Computed values

The (110) surface of RhCu4Zn5 (space group P4/mmm) (4.2 Å film) was studied in HSE06 (remark: doubtful: it includes the strain energy of another functional's geometry), where its specific surface energy equals 1.23 J/m2.
orthorhombic V5Ge(100) (space group Cmmm) (d_slab = 8.2 Å) was studied in PBEsol, where its specific surface energy equals 2.56 J/m2.
monoclinic NiAu2Sn4(110) (space group C2/m) (d_slab = 7.7 Å) was studied in PBEsol, where its specific surface energy equals 0.83 J/m2.
Within r2SCAN+rVV10, the (110) surface of Ta2Nb2Ru (space group I4/mmm) (9.0 Å film) is found to have a specific surface energy of 2.90 J/m2.
Within HSE06, orthorhombic Zr3GeO(100) (space group Cmcm) (d_slab = 7.0 Å) (remark: doubtful: it includes the strain energy of another functional's geometry) is found to have a specific surface energy of 1.95 J/m2.
Within r²SCAN, orthorhombic MgLa2O4(110) (space group Cmce) (d_slab = 5.0 Å) is found to have a specific surface energy of 1.19 J/m2.
The (010) surface of Ag2HgGeS3Se (space group Cm) (11.9 Å film) was studied in PET-OMat-S (machine-learned potential), where its specific surface energy equals 0.24 J/m2.
orthorhombic TaIr5(010) (space group Cmmm) (d_slab = 11.6 Å) was studied in vdW-DF2, where its specific surface energy equals 1.96 J/m2.
The (100) surface of Mo2N (space group Pmmn) (7.2 Å film) was studied in SevenNet-l3i5 (machine-learned potential), where its specific surface energy equals 2.08 J/m2.
Within PET-MAD-S 1.6 (machine-learned potential), rhombohedral KCd2Zn2As3(11-20) (space group R-3m) (d_slab = 6.3 Å) is found to have a specific surface energy of 0.54 J/m2.
tetragonal ordered Sr0.5Ca0.5Te2(100) (space group P4/nbm) (d_slab = 10.3 Å) was studied in HSE06, where its specific surface energy equals 0.39 J/m2.
Within r2SCAN+rVV10, the (001) surface of HfTiN2 (space group I41/amd) (6.5 Å film) (remark: doubtful: it includes the strain energy of another functional's geometry) is found to have a specific surface energy of 1.86 J/m2.
Within HSE06, tetragonal YInV2O8(100) (space group I-4m2) (d_slab = 3.5 Å) is found to have a specific surface energy of 0.62 J/m2.
Within HSE06, tetragonal BaFeSi3(100) (space group I4mm) (d_slab = 6.4 Å) (remark: doubtful: it includes the strain energy of another functional's geometry) is found to have a specific surface energy of 0.05 J/m2.
rhombohedral Co3PtCu3(11-20) (space group R3m) (d_slab = 6.4 Å) was studied in PBEsol, where its specific surface energy equals 2.16 J/m2.
Within HSE06, monoclinic Ti2Se(001) (space group C2/m) (d_slab = 9.1 Å) (remark: doubtful: it includes the strain energy of another functional's geometry) is found to have a specific surface energy of 0.70 J/m2.
Within PBEsol, rhombohedral ordered In0.25Ga0.75P0.75As0.25(11-20) (space group R3m) (d_slab = 4.0 Å) is found to have a specific surface energy of 0.56 J/m2.
Within HSE06, tetragonal MnFe4PtNi4(110) (space group P4mm) (d_slab = 7.2 Å) (remark: doubtful: it includes the strain energy of another functional's geometry) is found to have a specific surface energy of 1.67 J/m2.
A (110)-oriented surface of tetragonal AlN (aluminium nitride) (space group P4_2/mnm) (d_slab = 5.6 Å) was studied in LDA (remark: doubtful: it includes the strain energy of another functional's geometry), where its specific surface energy equals 2.62 J/m2.
A (001)-oriented surface of monoclinic BiO2 (dibismuth tetroxide) (space group C2/c) (d_slab = 11.9 Å) was studied in r2SCAN+D3(BJ), where its specific surface energy equals 1.48 J/m2.
A (100)-oriented surface of tetragonal AgCl (silver monochloride) (space group P4_2/mnm) (d_slab = 14.1 Å) was studied in HSE06 (remark: doubtful: it includes the strain energy of another functional's geometry), where its specific surface energy equals 0.13 J/m2.
Within LDA, orthorhombic ordered CdSe0.5Te0.5(100) (space group Pmn2_1) (d_slab = 6.7 Å) is found to have a specific surface energy of 0.44 J/m2.
Within rev-vdW-DF2, monoclinic LaRuSi2(010) (space group P2_1/m) (d_slab = 10.2 Å) (remark: doubtful: it includes the strain energy of another functional's geometry) is found to have a specific surface energy of 1.59 J/m2.
The (110) surface of TiRh8 (space group I4/mmm) (22.8 Å film) was studied in r²SCAN, where its specific surface energy equals 2.42 J/m2.